Computed values

Task: estimate the GAM result for InAlGa2P3Sb (space group Pm).
Answer: electron band mass 0.12 m₀

Task: estimate the r2SCAN result for a neutral Cr vacancy in Ti4CrN5 (space group R-3m) (40-atom cell, from the pure elements) (remark: doubtful: it includes the strain energy of another functional's geometry).
Answer: formation energy E_f 1.13 eV

Task: estimate the HSE06 result for rhombohedral Al4CoRh2Ir (11-20) (space group R-3m) (slab thickness = 10.4 Å) (remark: doubtful: it includes the strain energy of another functional's geometry).
Answer: surface energy γ 2.16 J/m²

Task: estimate the r2SCAN+rVV10 result for cubic ZnAu2Mn (1 1 0) (space group Fm-3m) (slab thickness = 6.6 Å).
Answer: DOS within ~0.2 eV of EF 0.359 states/eV per atom, spin polarisation in the vicinity of the Fermi level -16.61 % and maximum local spin moment 4.443 μ_B

Q: What does LDA give for monoclinic In2Zn5Te4Se4 (space group C2) (remark: doubtful: it includes the strain energy of another functional's geometry)?
A: The enthalpy of mixing ΔH_mix from the I-4m2 end members Zn5In2Se8 and Zn5In2Te8 is 16.23 meV per atom.

Q: What does r2SCAN+rVV10 give for substitutional Ag on the Ni site (Ag_Ni) (12-fold site) in tetragonal InNi5P (space group P4/mmm) (1-in-20 replacement)?
A: The ΔE_sub is 0.85 eV.

Q: What does BLYP+D3(BJ) give for a neutral Se monovacancy (V_Se) (site 1 of 3) in orthorhombic SnAg2Se3 (space group Fdd2) (24-atom supercell, referenced to the pure elements) (remark: doubtful: it includes the strain energy of another functional's geometry)?
A: The formation energy E_f is 1.57 eV.

Task: estimate the r2SCAN result for monoclinic Hf3Ba2O8 (1 1 0) (space group C2/m) (slab thickness = 11.4 Å).
Answer: surface energy γ 0.96 J/m²

Q: What does HSE06 give for orthorhombic Li2CsSb (1 0 0) (space group Pmmn) (slab thickness = 9.5 Å)?
A: The nearest-neighbor distance averaged over all atoms is 2.920 Å, the slab thickness between the outermost nuclei is 7.736 Å and the minimum nearest-neighbour distance is 2.618 Å.

Task: estimate the HSE06 result for Na substituting for Nb in β-Nb2C (space group P-31m) (1 in 18).
Answer: DOS within ~0.4 eV of EF 0.373 states/eV per atom

Q: What does HSE06 give for monoclinic TiScLa2O6 (0 1 0) (space group P2_1/c) (slab thickness = 8.5 Å)?
A: The magnetic moment is 0.10 μ_B/atom.

Q: What does HSE06 give for substitutional Nb on the In site (Nb_In) (site 1 of 2) in rhombohedral In3Te4 (space group R-3m) (1-in-12 replacement)?
A: The DOS within ~0.4 eV of EF is 0.371 states/eV per atom.

Task: estimate the r2SCAN result for La4PoTe3 (space group Pm-3m).
Answer: atomic volume 34.9 Å^3/atom

Q: What does r2SCAN+D3(BJ) give for a nanosheet of monoclinic Zr2Se3Te (space group Cm) (2-layer stack)?
A: The cleavage energy Ecl is 0.35 J/m².

Task: estimate the HSEsol result for monoclinic Mo2BaO6 (space group C2/m).
Answer: calculated band gap Eg 2.64 eV

Q: What does BLYP give for the (100) surface of SrPtAuSn2 (space group P4/nmm) (7.0 Å film) (remark: doubtful)?
A: The DOS within ~0.2 eV of EF is 0.555 states/eV per atom.

Q: What does HSE06 give for substitutional Ni on the Au site (Ni_Au) in hexagonal CuAuBa (space group P-6m2) (1-in-8 replacement) (remark: doubtful)?
A: The DOS within ~0.4 eV of EF is 0.317 states/eV per atom.

Task: estimate the HSE12s result for a (0001)-oriented film of Cu3YMg3 (~9 Å thick, indexed on the ordered crystal's axes).
Answer: electron work function 3.63 eV

Task: estimate the PET-OMAD-S (machine-learned potential) result for substitutional Sb on the Sn site (Sb_Sn) (next to 2 Ge and 2 Sn) in monoclinic Sn2Ge3 (space group C2) (1-in-12 replacement).
Answer: ΔE_sub 0.27 eV

Task: estimate the HSE06 result for orthorhombic Sn2ScGe (space group Cmcm).
Answer: calculated band gap Eg 0.00 eV

Q: What does r2SCAN give for substitutional Li on the Ti site (Li_Ti) in C54-titanium disilicide (25% Li substitution)?
A: The unit-cell parameter a is 4.724 Å, the lattice parameter b is 8.276 Å, the lattice parameter c is 8.653 Å, the average nearest-neighbor distance at the 10-coordinate dopant site is 2.729 Å and the change in average atomic volume is 0.937 %.

Q: What does HSE03 give for a nanosheet of orthorhombic YTeBr (space group Pmmn) (1-layer)?
A: The calculated band gap Eg is 1.98 eV.

Task: estimate the rVV10+U result for Cd substituting for Sn in Sr2SnO4 (space group Cmce) (1 in 4).
Answer: total spin moment per cell 1.991 μ_B and maximum local spin moment 0.246 μ_B

Q: What does PET-OMat-S (machine-learned potential) give for tetragonal NbTi (space group P4/nmm)?
A: The ΔHf is 0.05 eV per atom.